PET-OMat-S (machine-learned potential) run on TiZrTaSe₆ (space group P3m1) (remark: doubtful: it includes the strain energy of another functional's geometry) finished: formation enthalpy = -1.05 eV per atom
rVV10 run on Sr₃Sc₂O₆ (space group I4/mmm) (remark: doubtful: it includes the strain energy of another functional's geometry) finished: formation enthalpy = -3.33 eV per atom
HSE06 run on SrIn₅ (space group F-43m) (remark: doubtful: it includes the strain energy of another functional's geometry) finished: formation enthalpy = -0.18 eV per atom
HSE06 run on InSbV₂O₈ (space group P2) finished: formation enthalpy = -1.96 eV per atom
AM05 run on Ni3Sn-type Ti₃In finished: formation enthalpy = -0.18 eV per atom
r2SCAN run on PbSnSSe (space group R3m) finished: formation enthalpy = -0.53 eV per atom
MS0 run on LuCoSi (space group P4/nmm) finished: formation enthalpy = -0.68 eV per atom
PBEsol run on ScPdIn₅ (space group P4/mmm) finished: formation enthalpy = -0.39 eV per atom
MS1 run on Cd₅ZnSe₂S₂Te₂ (space group Cm) (remark: doubtful: it includes the strain energy of another functional's geometry) finished: formation enthalpy = -0.56 eV per atom
PBEsol run on PdAg (space group Pmmn) finished: formation enthalpy = -0.03 eV per atom
PBEsol run on Ba₅V₄O₁₅ (space group P-3m1) finished: formation enthalpy = -2.79 eV per atom
HSE06 run on TaNb₂Mn₃Co₃Ga₃ (space group Imm2) finished: formation enthalpy = 0.13 eV per atom
PBEsol run on BeHg₂Te₃ (space group P3m1) finished: formation enthalpy = -0.13 eV per atom
r2SCAN run on La₂PtSe (space group R-3m) finished: formation enthalpy = -1.73 eV per atom
rev-vdW-DF2 run on InGaS2 (space group R3m) finished: formation enthalpy = -0.64 eV per atom
r2SCAN+rVV10 run on Cs2SrPb2Se4 (space group C2/m) finished: formation enthalpy = -1.29 eV per atom
PET-OMAD-S (machine-learned potential) run on AgAuI₂ (space group P6₃/mmc) finished: formation enthalpy = -0.09 eV per atom
PBEsol run on Ba₂MgP₂ (space group Cmc2₁) finished: formation enthalpy = -1.03 eV per atom
r2SCAN run on CaMoO₄ (space group I4₁/amd) finished: formation enthalpy = -2.75 eV per atom; vs experiment: CaMoO4 (I41/a): formation enthalpy -1541.4 kJ/mol, or -2.6626 eV/atom (single crystal, 298 K)
HSE06 run on Y₂ZnGeO₆ (space group R-3) finished: formation enthalpy = -2.64 eV per atom
LDA run on Cd₄BeSeTe₄ (space group I-4m2) finished: formation enthalpy = -0.36 eV per atom
r2SCAN run on ordered HgS₀.₂₅Se₀.₅Te₀.₂₅ (space group C2/m) finished: formation enthalpy = -0.09 eV per atom
MACE-MPA-0 (machine-learned potential) run on TiMo₃Ru₄ (space group P-6m2) finished: formation enthalpy = 0.01 eV per atom
BEEF-vdW run on NbIr₅Al₄ (space group P4/mmm) finished: formation enthalpy = -0.91 eV per atom
PBEsol run on NaZnAsO₄ (space group I-4) finished: formation enthalpy = -1.57 eV per atom
PET-OMat-S+D3(BJ) (machine-learned potential) run on Li2Ba2BiAs (space group P-6m2) finished: formation enthalpy = -0.89 eV per atom
HSE06 run on Na₃Sc₂AlSb₃H₃ (space group R3) finished: formation enthalpy = -0.42 eV per atom
PET-OMAD-S (machine-learned potential) run on In2Ga4P3Sb3 (space group P3m1) finished: formation enthalpy = -0.17 eV per atom
r2SCAN run on ordered AgAlSe₀.₅S₁.₅ (space group C2) finished: formation enthalpy = -0.87 eV per atom
PBEsol run on BaGa₄ (space group I4/mmm) finished: formation enthalpy = -0.49 eV per atom
HSE06 run on Lu₂ZnC (space group P6₃/mmc) (remark: doubtful: it relaxed to a cell whose proportions differ from the given one's by over 8%) finished: formation enthalpy = -0.32 eV per atom
PBEsol run on Ag4SiGeSe5S (space group Cm) finished: formation enthalpy = -0.18 eV per atom